First-principles data

Ba2TlInSb2 (Cm); HSE06 (remark: doubtful: it includes the strain energy of another functional's geometry); excess enthalpy over a mechanical mixture of P63mc BaTlSb and P63mc BaInSb 1.179 meV per atom
TaMoVCrC2 (P4mm); HSE06; near-Fermi-level density of states (DOS, window half-width ≈ 0.2 eV) 0.416 states/eV per atom; G_VRH 185.3 GPa; aggregate Young's modulus Y (VRH) 459.6 GPa; elastic modulus C11 533.8 GPa; elastic modulus C12 226.2 GPa; elastic modulus C13 146.5 GPa